anti-bixbyite Zn$_3$N$_2$, Cd atom occupying a Zn lattice site (CdZn), 1 in 24 by BEEF-vdW (remark: doubtful: it includes the strain energy of another functional's geometry) → substitution energy 1.01 eV
BeCd$_3$S$_4$ in No. 215, Bi atom occupying a S lattice site (BiS), 1 in 16 by hybrid DFT (HSE06) (remark: doubtful: it includes the strain energy of another functional's geometry) → substitution energy 3.54 eV
Zn7S4Se3 in R3, P substituting for Se, 1 in 6 by PET-OMat-S+D3(BJ) (machine-learned potential) → substitution energy 1.68 eV
NiCo$_2$Ge$_2$ in No. 51, In atom occupying a Ge lattice site (InGe) (9-fold site), 1 in 12 by DFT-PBEsol → substitution energy 1.05 eV
ordered In$_{0.25}$Ga$_{0.75}$P$_{0.5}$As$_{0.5}$ in No. 38, S atom occupying an As lattice site (SAs), 1 in 8 by DFT (LDA) (remark: doubtful: it includes the strain energy of another functional's geometry) → substitution energy -0.10 eV
Sc2PdAu in P4/mmm, Zr substituting for Sc, 1 in 16 by hybrid DFT (HSE06) → substitution energy 0.78 eV
Ti$_4$InBiN$_2$ in No. 187, P atom occupying a N lattice site (PN), 1 in 8 by vdW-DF3-opt2 (remark: doubtful: it includes the strain energy of another functional's geometry) → substitution energy 2.14 eV
Rb$_2$CaThSe$_4$ in No. 10, La atom occupying a Th lattice site (LaTh), 1 in 4 by DFT-PBEsol → substitution energy 1.18 eV
RuIrCu$_2$Al$_8$ in No. 89, Ag atom occupying a Cu lattice site (AgCu) (next to 8 Al and 2 Ru), 1 in 8 by AM05 (remark: doubtful: it includes the strain energy of another functional's geometry) → substitution energy 0.88 eV
rock-salt RbBr in Fm-3m, I substituting for Br, 1 in 16 by DFT-PBEsol → substitution energy 0.51 eV
Mg$_2$InPN$_4$ in No. 31, Hg atom occupying an In lattice site (HgIn), 1 in 8 by DFT-PBEsol (remark: doubtful) → substitution energy 2.96 eV
TiNiSb in F-43m, Co substituting for Ni, 1 in 8 by DFT-PBEsol → substitution energy -0.48 eV
Sc$_2$Al in No. 194, Ga atom occupying an Al lattice site (GaAl), 1 in 12 by DFT (r2SCAN) → substitution energy -0.48 eV
KTlTe$_5$ in No. 8, Si atom occupying a Tl lattice site (SiTl), 1 in 4 by hybrid DFT (HSE06) → substitution energy 1.82 eV
A15 Ti$_3$Pt, Re atom occupying a Ti lattice site (ReTi), 1 in 24 by hybrid DFT (HSE06) → substitution energy -0.41 eV
CsCl-type PdAl, substitutional bismuth impurity at the aluminum site, 1 in 16 by DFT-PBEsol → substitution energy 2.57 eV